We ran DFT-PBEsol on a Mn dopant on a Ru site in Hf₂RuSi₂ in C2/m (1/6 substitution) and found that its substitution energy is 0.54 eV.
When a Se dopant on a S site (next to 4 Cd) in BeCd₄S₅ in I4̄ (1/15 substitution) is calculated with DSH, the calculated widest gap near the Fermi level is 2.909 eV and the calculated gap between filled and empty levels is 2.909 eV.
We ran DFT (r2SCAN) on the (100) surface of TiNbAu in P4/nmm (8.3 Å film) and found that its work function is 3.75 eV.
When europium(II) hydride(001) surface in Pnma (slab thickness = 10.4 Å) is calculated with DFT-PBEsol, the ionization energy is 2.16 eV.
When Co3AgCu2 in P3m1 is calculated with PET-OMat-S (machine-learned potential), the shear modulus (Hill average) is 58.25 GPa, the Young's modulus (Hill average) is 154.7 GPa, the elastic constant C11 is 264.6 GPa, the elastic constant C12 is 121.2 GPa, the elastic constant C13 is 83.56 GPa and the elastic constant C33 is 251.2 GPa.
We ran WC on Sc2TaNbO8 in Immm (remark: doubtful: it includes the strain energy of another functional's geometry) and found that its formation energy is -3.15 eV per atom.
We ran DFT (r2SCAN) on RuNi₂Cu(112̄0) surface in P6̄m2 (slab thickness = 5.1 Å) and found that its magnetic moment is 0.65 μB per atom.
When a 2D slab of Ga₂TeS in C2/m (2-layer) is calculated with HSE06+D3, the calculated smallest direct gap is 1.874 eV and the hole mass (harmonic mean over directions) is 2.453 m_e.
We ran DFT-PBEsol on a thin (101̄1)-oriented layer of rubidium hafnium chloride (thickness ≈ 12 Å, indexed as {111} in the underlying cubic cell, Cs substituted for the outermost Rb) and found that its mean distance to the nearest neighbour is 2.681 Å, its height between the outermost atoms is 8.644 Å and its distance from a replaced site to the nearest atom of the rest of the film is 3.523 Å.
When Au₃Ag₈(100) surface in C2/m (slab thickness = 8.7 Å) is calculated with DFT-PBEsol, the work function is 4.40 eV.
When RhTeS₂(112̄0) surface in R3̄m (slab thickness = 8.8 Å) is calculated with hybrid DFT (HSE06), the calculated band gap is 0.00 eV.
We ran AM05 on MgCo2B2 in I4/mmm and found that its density of states within about 0.2 eV of the Fermi level is 0.284 states/eV per atom.
We ran DFT (r2SCAN) on SrMgZnAuGa₂ in C2/m and found that its density is 6.784 g/cm³, its mean distance to the nearest neighbour is 2.728 Å, its lattice constant a is 16.71 Å, its lattice constant b is 4.433 Å, its lattice constant c is 7.620 Å and its β of the conventional cell is 117.0 °.
We ran hybrid DFT (HSE06) on YNi₄Ga₂Al(101̄0) surface in R3̄m (slab thickness = 5.8 Å) and found that its calculated band gap is 0.00 eV.
When cesium tetrachloroaluminate in Pnma is calculated with r2SCAN+rVV10, the calculated band gap is 6.23 eV.
We ran MACE-MPA-0 (machine-learned potential) on Sc₅HfN₄ in C2/m and found that its volume is 14.1 Å³ per atom.